We ran r2SCAN+rVV10 shifted to the HSE06 gap on Mg2GeSe4 [I-42m] and found that its ordinary index no at 589 nm (E ⊥ c) is 2.43 and its refractive index for 589 nm light polarised parallel to the c-axis is 2.37. We ran r2SCAN+rVV10 shifted to the HSE06 gap on TlPuGeS4 [P-1, no. 2] and found that its refractive index for 589 nm light polarised at an angle of 52° to the b-axis is 2.43, its refractive index for 589 nm light polarised at an angle of 38° to the b-axis is 2.50 and its index of refraction at 29° to the a-axis for a wavelength of 589 nm is 2.55.